crystal; symmetry; method; result
Pd2 Te6 V1; C2/m; r²SCAN+rVV10; "Pd-4d N(E_F) per eV per Pd atom 0.14; V-3d N(E_F) per eV per V atom 0.60; Te-5s N(E_F) per eV per Te atom 0.013; Te-5p N(E_F) per eV per Te atom 0.36"
Ba4 Mg1 O8 Sb1; Cmmm; r2SCAN meta-GGA; "Ba-5d N(E_F) per eV per Ba atom 0.055; Sb-5s N(E_F) per eV per Sb atom 0.00; Sb-5p N(E_F) per eV per Sb atom 0.003; O-2p N(E_F) per eV per O atom 0.47"